SnSi7C8 (space group R3m), -1% biaxial strain in the (0001) plane / PET-MAD-S 1.6 (machine-learned potential) / ΔE vs. the undeformed cell: 3.553 meV per atom / mean in-plane normal stress in the tension-positive convention: -5.224 GPa
AlCuCo<sub>2</sub> (space group P4/mmm, tetragonal) / PET-OMat-S (machine-learned potential) / lowest zone-centre optic mode frequency (negative when imaginary): 145.7 cm⁻¹